Within PET-OMAD-S (machine-learned potential), IrSbAs in P21/c, no. 14 is found to have an incompressibility of 139 GPa.

Cu7Co in Fm-3m, no. 225 was studied in DFT (PBEsol) (remark: not the ground state; without LO-TO splitting), where its ω_max(Γ) equals 275 cm-1.

Within DFT (PBEsol), SrLaKF6 in P3, no. 143 is found to have a density ρ of 4.680 g/cc, a mean distance to the closest neighbouring atom of 2.460 Å, a unit-cell edge length a of 6.435 Å, a c of 3.755 Å and a ⟨dNN⟩ (Sr site, 9-fold coordination) of 2.554 Å.

AlRhNi2 in P4/mmm, no. 123 was studied in DFT (PBEsol), where its cell volume per atom equals 11.8 Å^3/atom.

W2ZnO4 in Fd-3m (-2.25% biaxial strain in the (111) plane) was studied in PET-MAD-S 1.6 (machine-learned potential), where its strain energy per atom equals -0.226 meV atom⁻¹ and its mean biaxial stress (tension positive) equals 0.174 GPa.

GaInPSb in R3m, no. 160 (uniaxial strain ∥ [0001]: +3.6%) was studied in DFT (r2SCAN), where its average Poisson strain equals -0.729 %.

PdTlRbF3Br in Pm, no. 6 (+2% biaxial strain parallel to (001), zero out-of-plane strain) was studied in DFT (PBEsol), where its strain energy per atom equals 2.763 meV atom⁻¹ and its mean biaxial stress (tension positive) equals 0.943 GPa.

ZrSn2Ga in I4/mmm was studied in PET-OMAD-S (machine-learned potential), where its incompressibility equals 87 GPa.

BAl2N3 in Cmc21, no. 36 was studied in PET-OMAD-S (machine-learned potential), where its Hill-averaged shear modulus GH equals 148.1 GPa, its Hill Young's modulus EH equals 368.2 GPa, its Poisson's ratio from the Hill-averaged bulk and shear moduli equals 0.243, its HV (empirical estimate) equals 22.36 GPa, its isotropic aggregate VP equals 11.36 km s⁻¹ and its transverse elastic wave velocity in the polycrystal equals 6.616 km s⁻¹.

TiSiO4 in F-43m (-1.5% biaxial strain in the (001) plane) was studied in DFT (r2SCAN), where its cell volume per atom equals 20.4 Å^3/atom.

Pt5V in Cmmm, no. 65 (lattice fixed to that of TiPt5) was studied in DFT (r2SCAN), where its total magnetic moment per atom equals 0.22 μB/atom.

Zn2Ni6C in Fm-3m, no. 225 was studied in hybrid DFT (HSE06), where its cell volume per atom equals 10.5 Å^3/atom.

As4Se4Br3Cl in Cm, no. 8 was studied in rVV10, where its average electron effective mass equals 0.42 mₑ.

Au7Ni in Fm-3m, no. 225 was studied in SevenNet-l3i5 (machine-learned potential), where its isotropic aggregate VP equals 3.287 km s⁻¹, its transverse elastic wave velocity in the polycrystal equals 1.032 km s⁻¹ and its Debye characteristic temperature from elastic data equals 135.1 K.

GaBAsSb in Pmm2, no. 25 (under 1.5 GPa pressure) was studied in DFT (PBEsol), where its density of states within about 0.2 eV of the Fermi energy equals 0.063 states/eV per atom.

KO2Cl in Cmcm was studied in DFT (PBEsol), where its mean high-frequency relative permittivity equals 2.638 and its long-wavelength refractive index n∞ averaged over polarisation directions equals 1.624.